| compound | space group | functional | remark | alloy formation enthalpy from the P4/mmm parent compounds AuAg<sub>2</sub>Sn and CuAg<sub>2</sub>Sn [meV/atom] |
|---|---|---|---|---|
| Ag6 Au2 Cu1 Sn3 | C2/m | rev-vdW-DF2 | doubtful: it includes the strain energy of another functional's geometry | 3.793 |